r²SCAN predicts that the L12 CuNi3(111) surface has a specific surface energy of 2.0 J/m².
r²SCAN predicts that the (001) surface of TbPO4 (P21/c) has a specific surface energy of 0.8 J/m².
r²SCAN predicts that the Pd4MgH4(100) surface (I4/m) has a specific surface energy of 1.1 J/m².
r²SCAN gives the Pd3SrP2(31-2) surface (C2/m) a specific surface energy of 0.9 J/m².
r²SCAN gives the (103) surface of ScCu2Si2 (I4/mmm) a specific surface energy of 1.4 J/m².
r²SCAN predicts that the (10-11) surface of HfRhGa (P-62m) has a specific surface energy of 1.9 J/m².
r²SCAN predicts that the GaV4C2(023) surface (Cmcm) has a specific surface energy of 2.5 J/m².
r²SCAN gives the Sn8FePr4(113) surface (Pmm2) a specific surface energy of 0.8 J/m².
r²SCAN gives the Al10MgO16(10-14) surface (R3m) (remark: may be polar) a specific surface energy of 1.9 J/m².
r²SCAN predicts that the PtCoTi(151) surface (Cmcm) has a specific surface energy of 2.2 J/m².
r²SCAN gives the NiTc(100) surface (P4/mmm) a specific surface energy of 2.7 J/m².
r²SCAN gives the V4Bi6BaO20(010) surface (P-1) (remark: perhaps lowered by a distortion) a specific surface energy of 0.6 J/m².